Calculated properties

When the NaCu2S2 (10-11) surface (space group P-3m1, No. 164) is calculated with RPBE, the ΔE_H (RPBE) is -0.19 eV, the ΔE_Cl (RPBE) is 0.09 eV and the difference in energy of adsorption (H minus Cl) at the GGA-RPBE level is -0.28 eV.
When the K2Au3Pb (001) surface (space group Pmma, No. 51) is calculated with RPBE (remark: relaxed again to a volume 11% larger than its try's), the ΔE_H (RPBE) is 0.14 eV, the ΔE_O (RPBE) is 0.07 eV and the difference in energy of adsorption (H minus O) at the GGA-RPBE level is 0.07 eV.
When HoNiAl4 (space group Cmcm) is calculated with RPBE (remark: −0.55 eV on another face), the ΔE_H (RPBE) is -0.15 eV.
We ran RPBE on the In3S4 (100) surface (space group I-43m, No. 217) and found that its ΔE_H (RPBE) is 0.48 eV.
When the TiW7 (110) surface (space group Im-3m, No. 229) is calculated with RPBE, the ΔE_H (RPBE) is -0.81 eV, the RPBE Ead(OH) is -1.274 eV and the RPBE adsorption energy of H relative to that of OH is 0.47 eV.
We ran RPBE on the Dy4Se3 (01-18) surface (space group R-3m, No. 166) and found that its ΔE_H (RPBE) is -0.70 eV.
We ran RPBE on the (110) surface of Ni4Zn3Si (space group Im-3m) and found that its ΔE_H (RPBE) is -0.31 eV, its RPBE Ead(CO) is -1.09 eV and its RPBE adsorption energy of H relative to that of CO is 0.78 eV.
When the (121) surface of Mn2Ga3 (space group P4/m) is calculated with RPBE, the ΔE_H (RPBE) is -0.08 eV, the RPBE Ead(OH) is -0.13 eV and the RPBE adsorption energy of H relative to that of OH is 0.04 eV.